crystal; theory; transition-state N–C bond length for the bond being broken [angstrom]; transition-state imaginary-mode wavenumber with immobile slab atoms, sign dropped [cm^-1]; net QTAIM charge on the adsorbate in the transition state [e]; zero-point energy contribution to the forward activation barrier [eV]
CH2CNC* dissociation into CH2C* and CN* on Ir(111); rev-vdW-DF2; 1.90; 473; -0.71; -0.07
the reaction CH3N(CH2)CHC(CH2)O* → CH3NCHC(CH2)O* + CH2* on Ni-terminated δ-Ni2Si(100) (axes b < a < c); rev-vdW-DF2; 1.98; 414; -1.43; -0.09
CH2N(CH2)CHC(CH2)O* dissociation into CH2NCHC(CH2)O* and CH2* on Cu(111); rev-vdW-DF2; 2.21; 211; -1.18; -0.19
the reaction CH3NCO* → CH3N* + CO* on Ru(10-11); rev-vdW-DF2; 1.82; 488; -0.68; -0.05
the reaction CH3N(CH3)CH2CHN(CH3)CH3* → CH3N(CH3)CH2CH* + N(CH3)2* on Si-terminated CoSi2(111); rev-vdW-DF2; 2.19; 111; -0.86; -0.11
CH3C(O)NC* dissociation into CH3CO* and CN* on Rh(111); rev-vdW-DF2; 1.82; 382; -0.72; -0.08
the reaction CH2CHN(CH2)CH2* → CH2CHNCH2* + CH2* on Si-terminated NiSi2(111); rev-vdW-DF2; 2.30; 158; -1.67; -0.14
CH3CH(C)NCHCNC* dissociation into CH3CH(C)NCHC* and CN* on Ni(111); rev-vdW-DF2; 1.89; 299; -1.32; -0.05
scission of surface-bound CH3N(CH)CCH into surface-bound CH3NCCH and CH on the Al/Co termination of CoAl(110); rev-vdW-DF2; 2.03; 301; -1.90; -0.10